{"formula": "ordered Cd0.75Zn0.25Se", "sg": "Amm2, No. 38", "case": "neutral zinc vacancy defect, 32-atom supercell, elemental reference states", "xc": "r2SCAN+D4", "formation energy [eV]": 3.8}
{"formula": "TlGeF2Br", "sg": "P-1, No. 2", "case": "neutral bromine vacancy defect, 30-atom supercell, elemental reference states", "xc": "r2SCAN+rVV10", "remark": "doubtful: the cells may differ in a second way, such as a distortion that only some of them made, so their differences needn't come from the stated change", "formation energy [eV]": 3.3}
{"formula": "ordered Sr0.2Ca0.8O", "sg": "C2/m, No. 12", "case": "(0 1 0)-oriented surface, slab thickness = 6.8 Å", "xc": "PBEsol", "surface energy σ [J m⁻²]": 1.4}
{"formula": "Mn2GeO4", "sg": "Pbam, No. 55", "case": "(0 1 0)-oriented surface, slab thickness = 13.9 Å", "xc": "r2SCAN+rVV10", "remark": "not the ground state", "valence band maximum below the vacuum level [eV]": 4.3}
{"formula": "Ba2SnTe3", "sg": "P-3m1", "case": "neutral Li interstitial, 24-atom cell", "xc": "HSE06", "calculated widest band gap in the vicinity of the Fermi level [eV]": 1.789, "calculated energy of the lowest unoccupied state relative to the highest occupied state [eV]": 0.000}
{"formula": "TiGa2", "sg": "I41/amd", "case": "(001) surface, 18.1 Å film", "xc": "HSEsol", "calculated band gap [eV]": 0.0}
{"formula": "CuAuV4C2", "sg": "P-6m2, No. 187", "case": "(11-20)-oriented surface, slab thickness = 4.3 Å", "xc": "r2SCAN", "average nearest-neighbor distance ⟨dNN⟩ [angstrom]": 2.105, "slab thickness between the outermost nuclei [angstrom]": 3.036, "shortest nearest-neighbor distance [angstrom]": 1.946}
{"formula": "Pt2HfSe3Te3", "sg": "Cm, No. 8", "case": "2D sheet, 1 ML", "xc": "rVV10", "energy of cleavage [J m⁻²]": 0.4}
{"formula": "In2PdIrBa", "sg": "P4/nmm, No. 129", "case": "neutral iridium self-interstitial, 30-atom supercell, elemental reference states", "xc": "PBEsol", "formation energy [eV]": 1.1}
{"formula": "FeNb2Ta3", "sg": "Cmmm, No. 65", "xc": "MACE-MPA-0 (machine-learned potential)", "bulk modulus B0 [GPa]": 210}
{"formula": "Sc2Ni5Cu5", "sg": "Pmmm", "case": "neutral Sc interstitial, 24-atom cell", "xc": "r2SCAN", "near-Fermi-level density of states (DOS, window half-width ≈ 0.4 eV) [states/eV per atom]": 0.654}
{"formula": "A15 CoV3", "case": "germanium substituting for cobalt, sublattice concentration 1/8", "xc": "HSE06", "near-Fermi-level density of states (DOS, window half-width ≈ 0.4 eV) [states/eV per atom]": 0.616}